* SnTi₂ (Pnma), (001) slab, film thickness 17.1 Å: DFT-PBEsol surface energy 1.9 J/m²
* Si₂TiZr₂ (P4/mbm), (100) slab, film thickness 6.8 Å: GAM (remark: doubtful: it includes the strain energy of another functional's geometry) surface energy 2.8 J/m²
* AsHfRh (P-62m), (10-10) slab, film thickness 17.2 Å: PET-MAD-S 1.6 (machine-learned potential) surface energy 2.1 J/m²
* Co₂Sb₃ (R-3c), (10-11) slab, film thickness 10.5 Å: DFT (r2SCAN) surface energy 1.2 J/m²